Simulation summary

| crystal | functional | remark | result |
|---|---|---|---|
| interstitial O in a non-crystalline In-Ga-Zn mixed oxide (In:Ga:Zn = 1:3:6 by moles of metal) | hybrid DFT (HSE06) | a learned potential made the glass; not checked against measurements, and a related check on crystals missed | standard deviation over sites of the transition level (0/-2) 0.14 eV |
| missing oxygen atom in amorphous In-Mg-Zn oxide with In, Mg and Zn in the atomic ratio 3:1:2 | HSE06 (relaxed in HSE06) | a learned potential made the glass; not checked against measurements; the RPA puts such levels lower in energy; leaves out sites that trap nothing; some of its traps are shallow in r2SCAN, and may ionise in a larger cell | standard deviation over sites of the transition level (+2/0) 0.28 eV; standard deviation over sites of the transition level (+2/0, after any downhill hop at each charge) 0.14 eV; standard deviation over sites of the transition level (+2/0, with both charges kept at one site) 0.23 eV |
| missing oxygen atom in amorphous In-Sn-Zn oxide with In, Sn and Zn in the atomic ratio 3:1:2 | DFT (r2SCAN) | a learned potential made the glass; not checked against measurements; the RPA puts such levels lower in energy; some of its traps are shallow in r2SCAN, and may ionise in a larger cell; leaves out sites that trap nothing; at some sites another trap is over 1 eV lower | standard deviation over sites of the transition level (+2/0) 0.24 eV; standard deviation over sites of the transition level (+2/0, after any downhill hop at each charge) 0.27 eV; standard deviation over sites of the transition level (+2/0, with both charges kept at one site) 0.24 eV |
| O vacancy holding one H in amorphous In-Al oxide (In:Al = 2:1) | hybrid DFT (HSE06) | a learned potential made the glass; not checked against measurements; the RPA puts such levels lower in energy; some of its traps are shallow in r2SCAN, and may ionise in a larger cell; at some sites another trap is over 1 eV lower | standard deviation over sites of the transition level (+1/-1) 0.37 eV; standard deviation over sites of the transition level (+1/-1, after any downhill hop at each charge) 0.36 eV |
| oxygen vacancy in amorphous In–Zn–O (In:Zn = 2:1) | hybrid DFT (HSE06) | a learned potential made the glass; not checked against measurements; the RPA puts such levels lower in energy; some of its traps are shallow in r2SCAN, and may ionise in a larger cell; leaves out sites that trap nothing; at some sites another trap is over 1 eV lower | standard deviation over sites of the transition level (+2/0) 0.30 eV; standard deviation over sites of the transition level (+2/0, after any downhill hop at each charge) 0.28 eV |
| oxygen vacancy in amorphous In–Y–O (In:Y = 5:1) | DD-PBE0 | a learned potential made the glass; not checked against measurements; some of its traps are shallow in r2SCAN, and may ionise in a larger cell; leaves out sites that trap nothing; at some sites another trap is over 1 eV lower | standard deviation over sites of the transition level (+2/0) 0.44 eV; standard deviation over sites of the transition level (+2/0, after any downhill hop at each charge) 0.59 eV; standard deviation over sites of the transition level (+2/0, with both charges kept at one site) 0.54 eV |
| interstitial H in a non-crystalline In-Sn-Zn mixed oxide (In:Sn:Zn = 1:1:1 by moles of metal) | hybrid DFT (HSE06) | a learned potential made the glass; not checked against measurements; the RPA puts such levels lower in energy; some of its traps are shallow in r2SCAN, and may ionise in a larger cell | standard deviation over sites of the transition level (+1/-1) 0.25 eV; standard deviation over sites of the transition level (+1/-1, after any downhill hop at each charge) 0.27 eV |
| interstitial H in amorphous In-Ga-Mg oxide (In:Ga:Mg = 1:1:1) | hybrid DFT (HSE06) | a learned potential made the glass; not checked against measurements; the RPA puts such levels lower in energy; some of its traps are shallow in r2SCAN, and may ionise in a larger cell | standard deviation over sites of the transition level (+1/-1) 0.19 eV; standard deviation over sites of the transition level (+1/-1, after any downhill hop at each charge) 0.18 eV |
| interstitial H in amorphous In-Sn-Zn oxide (In:Sn:Zn = 4:1:1) | HSE06 (relaxed in HSE06) | a learned potential made the glass; not checked against measurements; the RPA puts such levels lower in energy | standard deviation over sites of the transition level (+1/-1, counting only the hydride at -1) 0.20 eV |